DFT results

orthorhombic Sb₂Se₃, Li at the Sb position (LiSb), 4c site, 6-fold coordinated by selenium, average site–Se distance 2.95 Å; DD-RSH-CAM (remark: a further charge may be stable); highest stable charge state: 0.00 e; lowest stable charge state: -2 e
monoclinic HfO2 (space group P21/c), Si on Hf's site; r²SCAN with HSE06 band edges (remark: the carriers may be the host's own; a charge may not be stable; a further charge may be stable); highest stable charge state: 3 e
ordered Mg₀.₅Zn₀.₅Se (space group P4̄m2, No. 115), Sn at the Zn position (SnZn), alloy with an ordered atomic arrangement; HSE06; highest stable charge state: 2 e; lowest stable charge state: 0.00 e
cristobalite-like GeSe₂ (space group I4̄2d, No. 122), Nb at the Ge position (NbGe); HSE06 (remark: this method missed its lab check); highest stable charge state: 1 e; lowest stable charge state: -2 e
wurtzite CdS (space group P6₃mc, No. 186), interstitial Pd atom (Pdᵢ); HSE06 (remark: a lower state may be missing; a further charge may be stable; a charge may not be stable; this method missed its lab check); highest stable charge state: 2 e
GaAlSb2 (space group P-4m2), Na on Al's site, an ordered alloy; DD-RSH-CAM (remark: a further charge may be stable); highest stable charge state: 0.00 e; lowest stable charge state: -2 e
ordered Ga₀.₈₇₅Al₀.₁₂₅As (space group F4̄3m, No. 216), Fe at the Al position (FeAl), alloy with an ordered atomic arrangement; r²SCAN with HSE06 band edges (remark: this method missed its lab check); highest stable charge state: 0.00 e; lowest stable charge state: -1 e
ordered Mg₀.₂₅Zn₀.₇₅Se (space group P4̄3m, No. 215), interstitial Ni atom (Niᵢ), alloy with an ordered atomic arrangement; DD-RSH-CAM (remark: a lower state may be missing; a further charge may be stable; this method missed its lab check); highest stable charge state: 2 e; lowest stable charge state: 0.00 e